Formula, Case, Method, Remark, Result
isolated platinum adatom at an A step on Pt(111), -, transition-state theory on PBEsol, the same calculation in r2SCAN+rVV10 missed its lab check on barriers, rate per path of hopping on the terrace (25 °C) 3.2e+07 s⁻¹; rate per path of hopping on the terrace (100 °C) 2.9e+08 s⁻¹; rate per path of hopping on the terrace (250 °C) 3.6e+09 s⁻¹; rate per path of hopping on the terrace (400 °C) 1.5e+10 s⁻¹
gaseous N2, -, ωB97X-D3(BJ), -, dipole moment 0.00 D
interstitial O in amorphous InGaZnO4, "at a site where it rests at charge 0 as a peroxide ion, with O bonded to Ga at 1.95 Å, In at 2.29 Å, and O bonded to Ga at 1.90 Å, Zn at 1.97 Å, Fermi level at the conduction band minimum, against ½O2", HSE06 hybrid DFT, "a learned potential made the glass; not checked against measurements, and a related check on crystals missed; one site in one model", formation energy (charge 0) 0.92 eV; formation energy (charge -2) -0.75 eV
α-cristobalite SiO2(101) with 4.9 NH2 per nm², "butanethiol adsorbed, 1.63 nm² cell", transition-state theory on rev-vdW-DF2//r²SCAN+rVV10, "not checked against measurements; the slab has a lower form; the surface is metastable, as it has a lower form", Arrhenius activation energy of molecular desorption (250 °C) 0.48 eV; log10 of the rate constant of molecular desorption in s⁻¹ (150 °C) 11.3; log10 of the rate constant of molecular desorption in s⁻¹ (250 °C) 12.5